DFT results

According to GGA-PBEsol, polar orthorhombic (Pca21) ZrO2 with Sr on 3.12% of the cation sites and compensating vacancies on 1.56% of the O sites ((001) film at 0% biaxial strain, one quasi-random Zr31SrO63 cell, single domain, axis 1 the long one and 3 along the polarization as counted from fluorite) (remark: not checked against measurements) has a piezoelectric constant e33 of -1.49 C/m², a piezoelectric constant e31 of -1.37 C/m², a piezoelectric constant e32 of -1.84 C/m², a piezoelectric constant e15 of -0.24 C/m² and a piezoelectric constant e24 of 0.69 C/m². According to GGA-PBEsol, wz-GaN:Ca,Ge with 8.33% Ca and 8.33% Ge as percentages of all cation sites (cell and ions relaxed to zero stress, one Ga₄₀Ca₄Ge₄N₄₈ SQS cell, single ferroelectric domain) (remark: not checked against measurements) has a piezoelectric constant e33 of 0.78 C/m², a piezoelectric constant e31 of -0.40 C/m², a piezoelectric constant e15 of -0.32 C/m² and a piezoelectric constant e31,f of a clamped film of -0.64 C/m².